Computed values

Calculations on Mg₃Cu₄S₅Se₂ (space group R3m, #160) with MACE-MPA-0 (machine-learned potential) yield an E_form of -0.57 eV per atom.
Calculations on CsScSeTe (space group R3m, #160) with PBEsol yield an E_form of -1.42 eV per atom.
Calculations on SnGeSeTe (space group Pmn21) with rVV10 yield an E_form of -0.27 eV per atom.
With LDA, we obtain for Sr2CuSi (space group R3m) (remark: doubtful: it includes the strain energy of another functional's geometry) an E_form of -0.31 eV per atom.
With PET-MAD-S 1.6 (machine-learned potential), we obtain for InGa₃N₃Sb (space group P3m1, #156) an E_form of -0.18 eV per atom.
Calculations on LiFeI₄ (space group I4̄, #82) with PET-OMat-S (machine-learned potential) yield an E_form of -0.67 eV per atom.
When NaH (Fm-3m) is measured, the formation enthalpy is -56.3 kJ/mol (rock-salt, 298 K). Calculations on NaH (space group Fm3̄m, #225) with rev-vdW-DF2 yield an E_form of -0.26 eV per atom.
With HSE06, we obtain for Ta2FeCoPd4 (space group Cmmm) an E_form of -0.41 eV per atom.
Calculations on Mg₃Y₃CuSi₂ (space group P6̄2m, #189) with rSCAN (remark: doubtful: it includes the strain energy of another functional's geometry) yield an E_form of -0.59 eV per atom.
With MACE-MPA-0 (machine-learned potential), we obtain for Hf₃CO₂ (space group Immm, #71) an E_form of -2.00 eV per atom.
Calculations on In₃Ga₃AlAs₇ (space group R3m, #160) with PBEsol yield an E_form of -0.26 eV per atom.
With TM, we obtain for A15 Mo3Pt (space group Pm-3n) an E_form of -0.09 eV per atom.